DFT results

[DFT (r2SCAN)] orthorhombic RhSr3Zn [Pmmn]: permittivity at 633 nm (ε1) = -1.4, permittivity at 633 nm (ε2) = 13
[r2SCAN+rVV10] orthorhombic Bi2PtSr [Cmcm]: permittivity at 633 nm (ε1) = -1.1, permittivity at 633 nm (ε2) = 12